| formula | space group | functional | remark | result |
|---|---|---|---|---|
| tetragonal Fe2 Ta1 Zr1 | P4/mmm | r²SCAN | - | field gradient Vzz (Zr) -4.41 ×10²¹ V/m²; field gradient's asymmetry (Zr) 0.60; quadrupole coupling size (Zr) 18.8 MHz; highest NQR line (Zr) 5.31 MHz; field gradient Vzz (Ta) -5.17 ×10²¹ V/m²; field gradient's asymmetry (Ta) 0.27 |
| cubic Cu1 In1 La1 Zn1 | F4̄3m | r²SCAN | - | interband ε2 (3 eV) 11; interband ε2 (5 eV) 7.5 |
| trigonal H1 Pa1 Rh1 Sb1 | P3m1 | r²SCAN | - | distance to the next valence band 0.83 eV |
| CaLaFeSnO6 | Pc | r2SCAN+U | - | elastic constant (C46) 3.8 GPa |
| ReB2-type WB2 | P63/mmc | r²SCAN | - | nearest neighbours (B–B) 1.80 Å; nearest neighbours (W–B) 2.24 Å |
| monoclinic Ce1 Nb1 O6 Ra2 | C2/m | r2SCAN+U | - | electron density of states mass 1.2 m_e; effective density of conduction states at 300 K 3.2e+19 per cm³; distance to the next conduction band of its spin 0.58 eV; distance to the conduction bottom of the other spin 0.06 eV; hole density of states mass 33 m_e; effective density of valence states at 300 K 4.8e+21 per cm³ |
| SrLaAgAu | Amm2 | r²SCAN | - | wavelength (dip in reflectance) 480 nm; reflectance (dip in reflectance) 46 % |
| trigonal N14 O2 Pa9 | P3̄ | r²SCAN | - | volume 14 Å³/atom |
| orthorhombic Ag5 Ca6 Ir1 | Cmmm | r²SCAN | - | states at Fermi level with spin-orbit coupling 0.62 per eV per atom |
| Ra2ZnF6 | I4/mmm | r²SCAN | - | electron effective mass 0.50 m_e |
| tetragonal Al1 Cr1 Rh6 | P4/mmm | r²SCAN | - | mean Bader basin volume (Cr) 9.5 Å³; mean Bader basin volume (Rh) 15.6 Å³; mean Bader basin volume (Al) 5.4 Å³ |
| rhombohedral Ba2 O6 Pr1 Sb1 | R3̄ | r2SCAN shifted to the HSE06 gap | 4f levels left out | onset of direct absorption at 1 per μm 6.28 eV; calculated onset above band gap 0.57 eV; onset of direct absorption at 10 per μm 6.55 eV; direct absorption at 589 nm 0.00 per μm; efficiency of an ideal solar cell 0.5 μm thick by direct absorption 0.0 % |